Calculated properties

cubic strontium titanate (#221), under an applied pressure of 6 GPa by TPSS (remark: doubtful) → hole mass (harmonic mean over directions) 1.108 m_e